Task: estimate the r2SCAN result for ordered GeSe0.5Te0.5 (space group R-3m, no. 166).
Answer: energy of formation -0.06 eV per atom

Task: estimate the PBEsol result for barium disulfide (space group Immm, no. 71) ((010) biaxial strain, ε = +1.2%).
Answer: energy relative to the unstrained cell 1.632 meV/atom and mean in-plane stress, positive in tension 0.773 GPa

Q: What does r2SCAN give for hafnium dioxide (space group Pca21, no. 29) (ε_[001] = -1.5%, uniaxial)?
A: The energy relative to the unstrained cell is 2.945 meV/atom and the uniaxial stress, positive in tension is -5.435 GPa.

Task: estimate the PBEsol result for Na2Ag2TiS4 (space group C222, no. 21).
Answer: mean electron mass 0.60 electron masses

Q: What does HISS give for lanthanum diselenide (space group C2/m, no. 12)?
A: The volume is 29.6 Å³ per atom.

Task: estimate the HSE06 result for AgGa2AsTe2 (space group I-4m2) (remark: without LO-TO splitting).
Answer: top optical phonon 252 cm⁻¹

Task: estimate the r2SCAN result for CuZnGe (space group F-43m).
Answer: density of states within about 0.2 eV of the Fermi level 0.289 states/eV per atom, mean Fermi velocity 11.28 10⁵ m/s, Drude plasma energy (mean over directions) 8.124 eV and resistivity times mean free path, ρλ (mean over directions) 8.968 10⁻¹⁶ Ω m²

Task: estimate the optB86b-vdW result for Nb5Zn (space group P-62m, no. 189).
Answer: volume 17.8 Å³ per atom

Q: What does PET-MAD-S 1.6 (machine-learned potential) give for Cs2CaMgBi2 (space group P-4m2)?
A: The elastic constant C44 is 7.79 GPa, the Poisson's ratio (Hill average) is 0.225, the longitudinal speed of sound in a polycrystal is 2.473 km/s, the transverse speed of sound in a polycrystal is 1.474 km/s and the elastic Debye temperature is 139.5 K.

Task: estimate the PBEsol result for W2TiC2Si (space group Amm2, no. 38).
Answer: volume 12.1 Å³ per atom

Q: What does r2SCAN give for AgCu5 (space group P-62m, no. 189)?
A: The resistivity from phonons at 300 K (in the basal plane) is 2.952 μΩ cm, the resistivity from phonons at 300 K (along c) is 2.799 μΩ cm, the electron-phonon coupling constant λ is 0.189 and the electrons' mean free path at 300 K is 27.30 nm.

Q: What does PET-MAD-S 1.6+D3(BJ) (machine-learned potential) give for Te4Sb3AsI4 (space group Cm, no. 8)?
A: The energy of formation is -0.36 eV per atom.

Task: estimate the r2SCAN result for CsScS2 (space group R-3m, no. 166).
Answer: lowest optical phonon at the zone centre (negative if imaginary) 70.46 cm⁻¹, mean electronic relative permittivity 5.308, long-wavelength refractive index (mean over directions) 2.304 and birefringence (extraordinary less ordinary index) -0.209

Task: estimate the r2SCAN result for Heusler MnPd2In ((001) biaxial strain, ε = -0.75%) (remark: without LO-TO splitting).
Answer: top optical phonon 184 cm⁻¹

Q: What does HSE06 give for BaAl2H2 (space group P-3m1, no. 164) (constrained to the BaGa2H2 lattice)?
A: The density of states within about 0.2 eV of the Fermi level is 0.047 states/eV per atom.

Task: estimate the r2SCAN result for GaBP2 (space group R3m, no. 160).
Answer: lowest optical phonon at the zone centre (negative if imaginary) 138.6 cm⁻¹, mean lattice thermal conductivity at 300 K 51.00 W/(m K), lattice thermal conductivity across the c axis at 300 K 51.88 W/(m K), lattice thermal conductivity along the c axis at 300 K 49.24 W/(m K) and mean lattice thermal conductivity at 300 K with a single isotope of each element 55.31 W/(m K)

Task: estimate the PET-OMat-S (machine-learned potential) result for caesium tellurate (space group I4/mmm, no. 139).
Answer: bulk modulus 46 GPa

Task: estimate the optB88-vdW result for K2LiP (space group R3m, no. 160) (remark: doubtful: it relaxed to a cell whose proportions differ from the given one's by over 8%).
Answer: theoretical smallest direct gap 0.734 eV

Q: What does PBEsol give for HgZn2CdSSe3 (space group Cm) (remark: without LO-TO splitting)?
A: The top optical phonon is 270 cm⁻¹.

Q: What does PET-OMat-S (machine-learned potential) give for CdZn2Te3 (space group P3m1, no. 156) (at 1.5 gigapascals) (remark: without LO-TO splitting)?
A: The top optical phonon is 185 cm⁻¹.

Task: estimate the r2SCAN result for Os2Se5 (space group C2/m).
Answer: mean distance from the Se site to its first shell of neighbours 2.476 Å

Q: What does PBEsol give for Zr4HfGa (space group P4/mmm, no. 123)?
A: The volume is 20.9 Å³ per atom.

Q: What does PBEsol give for Ba3SrGe2Se8 (space group Pm, no. 6)?
A: The mean electronic relative permittivity is 6.437 and the long-wavelength refractive index (mean over directions) is 2.537.

Q: What does PBEsol give for HgZn2Se3 (space group C2)?
A: The bulk modulus is 54 GPa.